DFT results

crystal, symmetry, system, observed, theory, remark, result
PdKCsCl4, "Pmmm, No. 47", -, -, TM, -, formation energy -1.49 eV/atom
AlIn2Ir3, "P4/mmm, No. 123", (001) plane strained biaxially by +3.6%, -, PBEsol, without LO-TO splitting, highest zone-center phonon frequency 344 cm-1
silver iodide, "Fm-3m, No. 225", -, "AgI (sphalerite, F-43m): static permittivity = 10", r²SCAN+D3(BJ), -, static dielectric constant 15.3
KNa4CuO2Se, P4/mmm, +1.5% uniaxial strain along [001], -, PBEsol, -, lowest optical phonon at the zone centre (negative if imaginary) 70.15 cm⁻¹; mean electronic relative permittivity 3.648; long-wavelength refractive index (mean over directions) 1.910
VTi, "P21/m, No. 11", -, -, WC, -, volume 14.8 Å³/atom
Sc2ZnO, "R3m, No. 160", -, -, r²SCAN+rVV10, -, density of states within about 0.2 eV of the Fermi level 0.731 states/eV per atom; mean Fermi velocity 2.559 10⁵ m/s
MgK2GeS4, "I-42m, No. 121", -, -, r2SCAN, -, mean electron effective mass 0.74 m_e
NiAs-type titanium arsenide, -, under 8 GPa, -, PBEsol, -, phonon-limited resistivity at 300 K 35.7 μΩ cm
ScNa2SbS4, "P2/m, No. 10", -, -, PBEsol, -, lowest optical phonon at the zone centre (negative if imaginary) 79.88 cm⁻¹; mean electronic relative permittivity 8.017; long-wavelength refractive index (mean over directions) 2.832
SnLa4Se3, "I4/mmm, No. 139", "uniaxial [100] strain of +1.6%, laterally clamped", -, SG4, -, "density of states within about 0.2 eV of the Fermi level 0.445 states/eV per atom; energy relative to the unstrained cell 3.591 meV/atom; uniaxial stress, positive in tension 2.456 GPa"
MnCN2, P-6m2, -, -, r2SCAN, -, mean electron effective mass 1.43 m_e
bismuth oxyselenide, "I4/mmm, No. 139", -, -, SevenNet-0 (machine-learned potential), -, lowest optical phonon at the zone centre (negative if imaginary) 22.11 cm⁻¹
AlGa2BSb4, "P-42m, No. 111", -, -, B3PW91, -, theoretical band gap 0.92 eV
ZrCaP2, "R-3m, No. 166", -, -, PET-OMAD-S (machine-learned potential), -, bulk modulus 83 GPa
Ta3In, P4/mmm, -, -, RPA@r²SCAN, -, formation energy 0.00 eV/atom
Ga5InP5Sb, "P3m1, No. 156", (0001) plane strained biaxially by +2.4%, -, r2SCAN, -, lattice constant a 4.069 Å; lattice constant c 19.57 Å; density 4.381 g/cm³; mean distance to the nearest neighbour 2.416 Å; shortest distance from In to its first shell of neighbours 2.523 Å; longest distance from In to its first shell of neighbours 2.565 Å
CuIr2Y2, "Immm, No. 71", -, -, PBEsol, -, lattice constant a 4.165 Å; lattice constant b 5.606 Å; lattice constant c 8.153 Å; density 10.92 g/cm³; mean distance to the nearest neighbour 2.678 Å
W2VTa, "Imm2, No. 44", -, -, PBEsol, -, Poisson's ratio (Hill average) 0.347; longitudinal speed of sound in a polycrystal 4.816 km/s; transverse speed of sound in a polycrystal 2.331 km/s; elastic Debye temperature 313.2 K
CoNi7, Fm-3m, -, -, WC, -, net magnetic moment 0.73 μB/atom
CdHgZn2Se4, P-42m, -, -, WC, doubtful: it includes the strain energy of another functional's geometry, formation energy -0.50 eV/atom
GeSb2Se4, "R-3m, No. 166", under 0.5 GPa, -, r²SCAN+rVV10, -, change in volume -1.279 %
InIr2Ti, "Fm-3m, No. 225", -, -, PBEsol, without LO-TO splitting, highest zone-center phonon frequency 206 cm-1
GaScN2, "R-3m, No. 166", uniaxially strained by -2% along [0001], -, HSE06, -, theoretical band gap 2.60 eV
sodium hexafluorotantalate, "Fm-3m, No. 225", -, -, HSE06, doubtful: two programs disagree under PBEsol, mean distance from the Na site to its 6 nearest neighbours 2.300 Å
PdPtSe4, "P-1, No. 2", -, -, HSE06+D3(BJ), -, density of states within about 0.4 eV of the Fermi level 0.230 states/eV per atom
aluminum phosphide, "P42/mnm, No. 136", uniaxially strained by -1.5% along [001], unstrained AlP (F-43m): smallest direct gap = 3.56 eV (300 K), HSE06, -, theoretical smallest direct gap 2.854 eV
GaAu2BaGe, "I-4m2, No. 119", -, -, PBEsol, -, "resistivity times mean free path, ρλ (in the basal plane) 10.88 10⁻¹⁶ Ω m²; resistivity times mean free path, ρλ (along c) 33.54 10⁻¹⁶ Ω m²; Poisson's ratio (Hill average) 0.345; longitudinal speed of sound in a polycrystal 3.305 km/s; transverse speed of sound in a polycrystal 1.609 km/s; elastic Debye temperature 190.8 K"
Cd2Ge2AsP3, "C2, No. 5", uniaxially strained by -1% along [100], -, r²SCAN+rVV10, -, "energy relative to the unstrained cell 0.549 meV/atom; uniaxial stress, positive in tension -0.762 GPa"
Li2LaAlTe4, P2/m, -, -, r²SCAN+D3(BJ), -, theoretical band gap 0.51 eV
L10 titanium aluminide, -, -, -, PBEsol, -, density of states within about 0.2 eV of the Fermi level 0.924 states/eV per atom; mean Fermi velocity 3.616 10⁵ m/s
Al2LiNaO4, "R-3m, No. 166", superlattice with a 1 + 1 repeat, -, PET-MAD-S 1.6 (machine-learned potential), -, volume 8.6 Å³/atom
Ti2SiC, "P4/mmm, No. 123", -, -, LDA (VWN), doubtful: it includes the strain energy of another functional's geometry, energy of mixing from TiC and TiSi in the Fm-3m structure 443.9 meV/atom